PBEsol on HSE06 geometries run on baddeleyite (ZrO2), Y_Zr-Ti_Zr pair, charge 0, spin 1/2, about C1 symmetry, nucleus: Zr with 7 O at 2.01 to 2.35 Å, 2.19 Å from the atom with the most spin (remark: a lower, rearranged state exists) finished: ⁹¹Zr nuclear quadrupole coupling constant (NQCC) = -37.1 MHz, net unpaired spin inside the atomic Voronoi polyhedron = -0.011 electrons